DFT results

Within LDA, a (11-20)-oriented surface of ordered AlAs0.25Sb0.75 (space group P3m1) (8.5 Å film) (remark: doubtful: it includes the strain energy of another functional's geometry) is found to have a surface energy of 0.65 J/m².
Within GAM, a (100)-oriented surface of silver niobium selenide AgNbSe3 (space group Cmcm) (5.2 Å film) (remark: doubtful: it includes the strain energy of another functional's geometry) is found to have a surface energy of 0.60 J/m².
Within optB86b-vdW, a (010)-oriented surface of W2Ga2Al7 intermetallic (space group C2/m) (12.2 Å film) (remark: doubtful: it includes the strain energy of another functional's geometry) is found to have a surface energy of 1.49 J/m².
A (101)-oriented surface of MgZr2Ir3 intermetallic (space group P4/mmm) (12.4 Å film) was studied in rMS-RPBEl (remark: doubtful: it includes the strain energy of another functional's geometry), where its surface energy equals 2.28 J/m².
Within PBEsol, the (10-10) surface of Ti2NiAl3 (space group P63/mmc) (4.4 Å film) is found to have a surface energy of 1.87 J/m².
Within HSE06, a (100)-oriented surface of Ga2Sn2Bi intermetallic (space group P4/mbm) (8.5 Å film) (remark: doubtful: it includes the strain energy of another functional's geometry) is found to have a surface energy of 0.36 J/m².
A (10-10)-oriented surface of Na3Ba3AsSb2 (space group P-62m) (14.4 Å film) was studied in BEEF-vdW (remark: doubtful: it includes the strain energy of another functional's geometry), where its surface energy equals 0.59 J/m².
Within PET-OMat-S (machine-learned potential), the (101) surface of YCu4Al2 (space group I4/mmm) (4.0 Å film) is found to have a surface energy of 1.44 J/m².
Within rVV10, a (100)-oriented surface of NbMo intermetallic (space group P4/nmm) (9.0 Å film) (remark: doubtful: it includes the strain energy of another functional's geometry) is found to have a surface energy of 2.73 J/m².
Within SOGGA, a (110)-oriented surface of Ti3Mo intermetallic (space group Imma) (9.0 Å film) (remark: doubtful: it includes the strain energy of another functional's geometry) is found to have a surface energy of 2.18 J/m².
A (100)-oriented surface of iridium germanide IrGe (space group Pnma) (13.9 Å film) was studied in HISS+SOC (remark: doubtful: it includes the strain energy of another functional's geometry), where its surface energy equals 2.42 J/m².
A (110)-oriented surface of Ag2CdSiSe2Te2 (space group Fmm2) (15.1 Å film) was studied in SevenNet-0 (machine-learned potential), where its surface energy equals 0.23 J/m².
Within r²SCAN+rVV10, a (010)-oriented surface of Ca3Zn intermetallic (space group Pnma) (5.0 Å film) is found to have a surface energy of 0.62 J/m².
Within HSE12, a (110)-oriented surface of LaY3In2 intermetallic (space group Pmc21) (14.0 Å film) (remark: doubtful: it includes the strain energy of another functional's geometry) is found to have a surface energy of 1.06 J/m².
Within r²SCAN+SOC, the (001) surface of Ca3Ir4Sn4 (space group I-43m) (8.0 Å film) (remark: doubtful: it includes the strain energy of another functional's geometry) is found to have a surface energy of 1.38 J/m².
A (0001)-oriented surface of Co3Ga2Al2 intermetallic (space group R-3m) (12.8 Å film) was studied in BEEF-vdW (remark: doubtful: it includes the strain energy of another functional's geometry), where its surface energy equals 1.33 J/m².
A (11-20)-oriented surface of tungsten chromium aluminum carbide WCr3Al2C2 (space group P3m1) (5.7 Å film) was studied in HSE06 (remark: doubtful: it includes the strain energy of another functional's geometry), where its surface energy equals 1.63 J/m².
Within optPBE-vdW, a (010)-oriented surface of AgCuAl intermetallic (space group P21/m) (4.4 Å film) (remark: doubtful: it includes the strain energy of another functional's geometry) is found to have a surface energy of 0.93 J/m².
A (100)-oriented surface of Ag5Cu3 intermetallic (space group I4mm) (7.9 Å film) was studied in WC (remark: doubtful: it includes the strain energy of another functional's geometry), where its surface energy equals 1.40 J/m².
A (100)-oriented surface of Zr2Pt2Ga intermetallic (space group C2/c) (17.7 Å film) was studied in MS-PBEl (remark: doubtful: it includes the strain energy of another functional's geometry), where its surface energy equals 1.96 J/m².
Within HISS, the (001) surface of RuPt2 (space group I4/mmm) (5.8 Å film) (remark: doubtful: it includes the strain energy of another functional's geometry) is found to have a surface energy of 1.95 J/m².
A (110)-oriented surface of Sr2AgBi intermetallic (space group Fm-3m) (14.0 Å film) was studied in MACE-MPA-0 (machine-learned potential), where its surface energy equals 0.45 J/m².
The (100) surface of NaAgF2 (space group C2/m) (5.4 Å film) was studied in PBEsol, where its surface energy equals 0.20 J/m².
Within PBEsol, a (100)-oriented surface of In4GaAsSb4 (space group Imm2) (9.0 Å film) is found to have a surface energy of 0.46 J/m².
Within HSE06, the (110) surface of MoCu (space group P4/mmm) (7.2 Å film) (remark: doubtful: it includes the strain energy of another functional's geometry) is found to have a surface energy of 2.14 J/m².
Within r2SCAN, a (101)-oriented surface of ordered Li2S0.5Se0.5 (space group P4/mmm) (16.7 Å film) is found to have a surface energy of 0.36 J/m².
Within HSE06, a (11-20)-oriented surface of Cd3Hg2SeTe4 (space group R3m) (4.5 Å film) is found to have a surface energy of 0.15 J/m².
A (001)-oriented surface of Ta4In intermetallic (space group I4/m) (3.5 Å film) was studied in WC (remark: doubtful: it includes the strain energy of another functional's geometry), where its surface energy equals 2.30 J/m².
Within r2SCAN, a (010)-oriented surface of titanium copper silicide Ti4CuSi4 (space group C2/m) (5.4 Å film) is found to have a surface energy of 2.50 J/m².
Within CHGNet 0.3.0 (machine-learned potential), a (001)-oriented surface of titanium vanadium oxide Ti2VO6 (space group Pnnm) (12.4 Å film) is found to have a surface energy of 1.16 J/m².
Within r2SCAN, a (010)-oriented surface of Cd2ZnSeTe2 (space group Cm) (4.4 Å film) is found to have a surface energy of 0.25 J/m².
A (101)-oriented surface of barium aluminum telluride BaAl2Te4 (space group P4/nbm) (10.5 Å film) was studied in MACE-MPA-0 (machine-learned potential), where its surface energy equals 0.38 J/m².